{"formula": "a Ge vacancy near the interface of SiO2 on Si0.5Ge0.5(001) strained to Si", "case": "2.1 Å into the Si0.5Ge0.5 from interface 1, at a site bonded to 2 Ge + 2 Si", "xc": "TASK", "remark": "one site in one model; shallow levels aren't counted; the defect moves or rebonds away from this site; the carrier is trapped on other atoms nearby; its rebonding leaves an atom further out short of a bond", "charge state with minimum formation energy at the Si₀.₅Ge₀.₅ VBM [e]": -1, "stable charge state at the CBM of Si₀.₅Ge₀.₅ [e]": -2}
{"formula": "a Ge vacancy near the interface of pseudomorphic Si0.5Ge0.5 on Si(001)", "case": "7.7 Å into the Si0.5Ge0.5 from interface 1, at a site bonded to 3 Ge + 1 Si", "xc": "HISS", "remark": "one site in one model; shallow levels aren't counted; a nearby site is lower; a lower state of another sort isn't counted; the defect moves or rebonds away from this site", "charge state with minimum formation energy at the Si₀.₅Ge₀.₅ VBM [e]": 0.00, "stable charge state at the CBM of Si₀.₅Ge₀.₅ [e]": -2}